Within DD-r²SCAN, In on Hf's site next to interstitial H in monoclinic HfO2 (P21/c) (net spin 1 μB at charge -1 and 0 μB at charge -2, in a metastable form at charge -1) (remark: one charge is never the lowest (negative U); the pair isn't bound at some charges; the host also self-traps holes; such values missed their lab check) is found to have a PL band width W(0 K) for hole capture by the -2 state of 0.57 eV.
Vanadium (V, which isn't a vacancy) on Ti's site in anatase TiO2 (I41/amd) (net spin 0 μB at charge +1 and 1 μB at charge 0) was studied in HISS (remark: the host also self-traps holes; such values missed their lab check), where its PL band width W(0 K) for hole capture by the 0 state equals 0.51 eV.
A C monovacancy neighboring an O-for-C substitution (VC–OC) in 4H-CSi (on the hexagonal site of C and the quasi-cubic site of C, net spin 0 μB at charge 0 and 1 μB at charge -1, in a metastable form at charge 0) was studied in r2SCAN meta-GGA (remark: such values missed their lab check), where its PL band width W(0 K) for hole capture by the -1 state equals 0.37 eV.
Ni at an interstitial site neighboring a substitutional Se dopant ($\mathrm{Ni_{i}}$–$\mathrm{Se_{Si}}$) in diamond cubic Si (Fd-3m) (net spin 0 μB at charge +2 and 1 μB at charge +1) was studied in HSE06 hybrid DFT (remark: such values missed their lab check), where its luminescence band width at 0 K for capture of an electron by the defect with charge +2 equals 0.07 eV and its PL band width W(0 K) for hole capture by the +1 state equals 0.07 eV.
Within HISS, N on O's site in HfZrO4 (Pc) (on the O site with 2 Hf + 1 Zr neighbours at a mean 2.11 Å, net spin 1 μB at charge +2 and 0 μB at charge +1, in a metastable form at charge +1) (remark: such values missed their lab check) is found to have a luminescence band width at 0 K for capture of an electron by the defect with charge +2 of 0.57 eV.
A substitutional S dopant neighboring a substitutional Ga dopant (SGe–GaGe) in diamond-cubic Ge (Fd-3m) (net spin 0 μB at charge +1 and 1 μB at charge 0) was studied in HISS (remark: such values missed their lab check), where its luminescence band width at 0 K for capture of an electron by the defect with charge +1 equals 0.05 eV and its PL band width W(0 K) for hole capture by the 0 state equals 0.06 eV.
Within HISS, interstitial B ($\mathrm{B_{i}}$) in cubic BN (net spin 1 μB at charge 0 and 0 μB at charge -1) (remark: such values missed their lab check) is found to have a luminescence band width at 0 K for capture of an electron by the defect with charge 0 of 0.65 eV and a PL band width W(0 K) for hole capture by the -1 state of 0.66 eV.
Within HSE06 hybrid DFT, O on C's site next to a vacancy of C in C (Fd-3m) (net spin 1 μB at charge +1 and 2 μB at charge 0) (remark: may be a broken-symmetry spin state; such values missed their lab check) is found to have a luminescence band width at 0 K for capture of an electron by the defect with charge +1 of 0.21 eV and a PL band width W(0 K) for hole capture by the 0 state of 0.24 eV.
Within r2SCAN meta-GGA, a Zn-for-Sn substitution (ZnSn) in cassiterite (O$_2$Sn) (net spin 3 μB at charge +1 and 2 μB at charge 0) (remark: the same atoms are lower as another defect; one charge would lose its carrier to a band; such values missed their lab check) is found to have a luminescence band width at 0 K for capture of an electron by the defect with charge +1 of 0.36 eV.
Within DD-r²SCAN, a Cu-for-Zn substitution (CuZn) in zinc-blende SZn (net spin 1 μB at charge 0 and 0 μB at charge -1) (remark: such values missed their lab check) is found to have a luminescence band width at 0 K for capture of an electron by the defect with charge 0 of 0.20 eV.
Within HISS, a Co-for-Mg substitution (CoMg) in B1 MgO (net spin 3 μB at charge 0 and 2 μB at charge -1) (remark: such values missed their lab check) is found to have a PL band width W(0 K) for hole capture by the -1 state of 0.75 eV.
Within HISS, Ag on Si's site in zinc-blende SiGe (F-43m) (an ordered alloy, net spin 1 μB at charge 0 and 2 μB at charge -1) (remark: the spin is unsure; such values missed their lab check) is found to have a luminescence band width at 0 K for capture of an electron by the defect with charge 0 of 0.10 eV and a PL band width W(0 K) for hole capture by the -1 state of 0.08 eV.